Calculated properties

| formula | symmetry | case | theory | remark | result |
|---|---|---|---|---|---|
| rhodium silicide (Rh<sub>3</sub>Si<sub>2</sub>) | P-3m1 | +2% biaxial strain parallel to (0001) | GGA-PBEsol | without LO-TO splitting | top optical phonon 338 cm⁻¹ |
| Sn2SSe | - | sheet, on the lattice of Ge2SSe | PBE0@PBE | - | computed band gap 2.17 eV |